Q: What does r2SCAN give for InAlSb2 [P2/m]?
A: The average of the 6 shortest interatomic distances from the Al site is 2.874 angstrom.

Task: estimate the r2SCAN result for ordered Al$_{0.5}$Sc$_{0.5}$N [C2/m, #12].
Answer: average of the 6 shortest interatomic distances from the Al site 2.124 angstrom

Q: What does PBEsol give for strontium monoaluminate [P2$_{1}$/m, #11]?
A: The average of the 6 shortest interatomic distances from the Al site is 1.927 angstrom.

Q: What does HSE06 give for YSc$_{3}$Al$_{2}$N$_{6}$ (yttrium scandium aluminum nitride) [P2/m, #10]?
A: The average of the 6 shortest interatomic distances from the Al site is 2.193 angstrom.

Q: What does r2SCAN give for LuAlNb2O8 [Cm]?
A: The average of the 6 shortest interatomic distances from the Al site is 1.978 angstrom.

Task: estimate the PBEsol result for AlWN$_{3}$ (aluminum tungsten nitride) [P2$_{1}$/m, #11].
Answer: average of the 6 shortest interatomic distances from the Al site 2.145 angstrom

Task: estimate the r2SCAN result for AlNiF$_{6}$ (aluminum nickel fluoride) [R$\bar{3}$, #148] (using the CrNiF$_{6}$ cell parameters) (remark: doubtful: two programs disagree under PBEsol).
Answer: average of the 6 shortest interatomic distances from the Al site 1.817 angstrom

Q: What does HSE06 give for AlScInN3 [P2/m]?
A: The average of the 6 shortest interatomic distances from the Al site is 2.151 angstrom.